Crystal & System & Method & Remark & Result \\
\hline
reaction iPr-dad* → CH3CH(CH3)NCHCHNC(CH3)CH3* + H* on Ni(111) & iPr-dad: 1,4-diisopropyl-1,4-diazabutadiene & optB88-vdW//rev-vdW-DF2 & the same calculation in rev-vdW-DF2 missed its lab check & intrinsic activation energy of the surface step, from the adsorbed reactant 0.82 eV; energy of the activated complex relative to the reactant in the gas phase -1.83 eV \\
the reaction Rh(cyclo[CCHCHCHCH])(CO)2* → Rh(CO)2* + cyclo[CCHCHCHCH]* on Rh(100) & - & RPBE//rev-vdW-DF2 & an adsorbate's ring lies on the surface, and has nearly left its metal & intrinsic activation energy of the surface step, from the adsorbed reactant 0.62 eV \\
Si3H8* splitting into SiH3SiH2* and SiH3* on the (112) facet of tetragonal WSi2, Si-terminated, with 6.4 Br per nm² preadsorbed & lateral cell area: 1.24 nm² & rev-vdW-DF2 & this method missed its lab check on clean surfaces' barriers; the surface itself rearranges; the layer has a lower arrangement that the search missed; the layer rearranges into a higher form than its reference, and a lower one may exist; DFT didn't follow the whole path & intrinsic activation energy of the surface step, from the adsorbed reactant 1.66 eV \\
SiCl4(ads) → SiCl3(ads) + Cl(ads) on Si-terminated IrSi(011), axes b < a < c, at an Ir precoverage of 19.1 nm⁻² & lateral cell area: 1.57 nm² & r2SCAN+rVV10//rev-vdW-DF2 & the same calculation in rev-vdW-DF2 missed its lab check on clean surfaces' barriers; the surface itself rearranges & intrinsic activation energy of the surface step, from the adsorbed reactant 0.24 eV \\